{"formula": "the reaction Ir(Me-amd)(CO)2* → Ir(CO)2* + Me-amd* on Ir(111) precovered with 5.6 NH per nm²", "case": "1.61 nm² cell, Me-amd: N,N'-dimethylacetamidinate", "xc": "RPBE//rev-vdW-DF2", "remark": "the layer has a lower arrangement that the search missed; the layer rearranges into a higher form than its reference, and a lower one may exist; the search may have missed a lower arrangement of the layer", "energy of the activated complex relative to the reactant in the gas phase [eV]": 0.78, "ΔEa,app (covered − clean), with gas-phase reference states [eV]": 1.43}
{"formula": "the reaction Co(CO)3(NO)* → Co(CO)2(NO)* + CO* on Al/Co-terminated CoAl(110) precovered with 4.4 CH3 per nm²", "case": "0.91 nm² cell", "xc": "optB88-vdW//rev-vdW-DF2", "remark": "the same calculation in rev-vdW-DF2 missed its lab check on clean surfaces' barriers; the saddle has no imaginary mode on a rigid slab; the layer rearranges into a higher form than its reference, and a lower one may exist; further bonds break past the saddle", "energy of the activated complex relative to the reactant in the gas phase [eV]": -2.64, "ΔEa,app (covered − clean), with gas-phase reference states [eV]": 0.02}
{"formula": "the reaction Si3H8* → SiH3SiH2* + SiH3* on Si-terminated C54-TiSi2(111) precovered with 15.4 F per nm²", "case": "1.36 nm² cell", "xc": "rev-vdW-DF2", "remark": "this method missed its lab check on clean surfaces' barriers; the layer has a lower arrangement that the search missed; the surface itself rearranges; counts from the reactant's rearranged layer; the top may be too high, as its layer is in a higher form than the reactant's; may include a further rebuilding of the surface; only an estimate, as no saddle converged", "energy of the activated complex relative to the reactant in the gas phase [eV]": 2.48}
{"formula": "reaction MoH2Cp2* → MoHCp2* + H* on Mo(110) precovered with 4.6 NH per nm²", "case": "1.75 nm² cell", "xc": "RPBE//rev-vdW-DF2", "energy of the activated complex relative to the reactant in the gas phase [eV]": -1.52, "ΔEa,app (covered − clean), with gas-phase reference states [eV]": 0.67}
{"formula": "SiH2I2* → SiH2I* + I* on Ru/Si-terminated CsCl-type RuSi(110) with 12.3 F/nm² preadsorbed", "case": "0.97 nm² cell", "xc": "RPBE//rev-vdW-DF2", "remark": "the layer has a lower arrangement that the search missed; the surface itself rearranges; counts from the reactant's rearranged layer; the top may be too high, as its layer is in a higher form than the reactant's; may include a further rebuilding of the surface; only an estimate, as no saddle converged; further bonds break past the saddle", "energy of the activated complex relative to the reactant in the gas phase [eV]": 2.68}
{"formula": "HCOOH* dissociation into HCO* and OH* on Ru(0001) with 2.9 preadsorbed CH2CHCH2 per nm²", "case": "1.02 nm² cell", "xc": "RPBE//rev-vdW-DF2", "remark": "any barrier to entering the layer is left out", "energy of the activated complex relative to the reactant in the gas phase [eV]": 0.49}
{"formula": "Co(CO)3(NO)* → Co(CO)3* + NO* on the Co/Si-terminated CoSi(100) surface with 20.5 preadsorbed Co atoms/nm²", "case": "1.17 nm² cell", "xc": "RPBE//rev-vdW-DF2", "energy of the activated complex relative to the reactant in the gas phase [eV]": -1.22}
{"formula": "F elimination from adsorbed RhF6 to adsorbed RhF5 on Si-terminated RhSi(011) (MnP-type, lattice axes b < a < c) carrying 12.6 H/nm²", "case": "1.58 nm² cell", "xc": "RPBE//rev-vdW-DF2", "remark": "any barrier to entering the layer is left out", "energy of the activated complex relative to the reactant in the gas phase [eV]": -4.05}